DFT results

monoclinic PtBr2F2 (P21/c) by rev-vdW-DF2 -> total magnetic moment per atom 0.00 μ_B/atom
orthorhombic tellurium trioxide (TeO3) (Pnma) by HSE06 -> total magnetic moment per atom 0.00 μ_B/atom
tetragonal Mn2FeRh4Sb (I4/mmm) by r2SCAN -> total magnetic moment per atom 1.84 μ_B/atom
tetragonal TaIr4Ge (I4/mmm) by r2SCAN -> total magnetic moment per atom 0.00 μ_B/atom